Calculated properties

B2C2La3N2 (space group C2/m), biaxially strained by +1% in the (100) plane / rMS-RPBEl / electronic DOS in a window of about ±0.2 eV centered on the Fermi energy 0.227 states/eV per atom
Mg3Pb3Cu4In4 (space group Cm), Cm order with 38% unlike pairs / LDA (remark: doubtful: it includes the strain energy of another functional's geometry) / ΔE relative to the C2/m ordered structure (100% unlike pairs) 15.47 meV per atom
Na2InAlTe4 (space group I-4) / vdW-DF3-opt2 / reciprocal of the direction-averaged inverse hole effective mass 0.442 mₑ
AgH5Rb4 (space group R-3m), keeping the Rb4KH5 lattice / PBEsol+D3 / computed band gap 0.97 eV
Ga2In2P5Y (space group Immm) / PBEsol / ΔHf -0.27 eV/atom
Ti5Mo4Al (space group P4/mmm) / PET-OMAD-S (machine-learned potential) / elastic stiffness constant C44 15.11 GPa / Poisson's ratio (Voigt–Reuss–Hill average) 0.412 / polycrystalline longitudinal sound velocity 5.130 km s⁻¹ / shear sound speed (polycrystalline) 1.982 km s⁻¹ / ΘD (elastic) 268.7 K
Bi2PbS4 (space group Cmcm) / TPSS (remark: doubtful) / imaginary refractive index (589 nm) 1.271
AuPdS4V2 (space group P-31m) / PBEsol+DMFT / largest local d moment surviving at long times in the paramagnet 0.243 μB / highest instantaneous on-site magnetic moment of the d electrons 1.813 μB / quasiparticle mass enhancement 1.272
F6HfZn (space group P-31c) / LDA / elastic stiffness constant C13 53.23 GPa / elastic stiffness constant C33 124.0 GPa / elastic stiffness constant C44 45.74 GPa / Poisson's ratio (Voigt–Reuss–Hill average) 0.298 / polycrystalline longitudinal sound velocity 4.053 km s⁻¹ / shear sound speed (polycrystalline) 2.175 km s⁻¹
MgMn3Ni3Y5 (space group Imm2) / PBEsol / magnetic moment 0.81 μB per atom
Ag3Ir3Ru2 (space group Pmm2) / HSE12 / computed band gap 0.00 eV
C10H6Br2AuI4N2 (space group P-1) / TASK (remark: doubtful: a missing or small moment may come from starting with too little spin, or none) / computed band gap 0.00 eV